Simulation summary

* Ru4Ag2CuNi5 (space group Cm): DFT (PBEsol) mean separation ⟨d⟩ between copper and its 12 closest neighbors 2.578 Å, mean separation ⟨d⟩ between nickel and its 12 closest neighbors 2.609 Å